Calculated properties

According to DFT-r2SCAN, MgPt on an a-SiO₂ substrate (remark: a learned potential made the glass) has an effective work function of 3.42 eV, a vacuum work function of the electrode cleaved from the insulator of 3.46 eV and an unrelaxed W_sep of 1.11 J/m^2.
According to r2SCAN+rVV10, BiIn₄As₃ (space group P4̄3m, No. 215) (remark: with spin-orbit coupling) has a signed distance to the hull of all other phases (positive above) of 41 meV atom⁻¹.